Calculated properties

With one-shot HSE06 on r²SCAN+rVV10 orbitals and geometries, we obtain for an antipolar Pbca Hf0.5Zr0.5O2 (211) slab in vacuum (5 cation layers) (indexed on a 10.0 × 5.2 × 5.1 Å cell, Hf and Zr in alternate planes, at +3% biaxial strain, bare) (remark: this method missed its lab check; it may have no barrier to the lower form; only metastable; the k-mesh can miss a band edge) an ionization energy (IE) from the bulk VBM to the higher of the two faces' vacuum levels of 7.66 eV and an ionisation energy from the bulk band edge (face with the lower vacuum level) of 7.57 eV.
With one-shot HSE06 on r²SCAN+rVV10 orbitals and geometries, we obtain for an unsupported (010) thin film of brookite-phase TiO2 with 6 cation layers (indexed on a 9.2 × 5.4 × 5.1 Å cell, with 5 H2O taken up on each face per 47 Å² cell) (remark: not checked against measurements; some molecules are loosely bound and turn easily; sensitive to the arrangement of H; the k-mesh can miss a band edge) a mean IE of the two faces of 7.86 eV.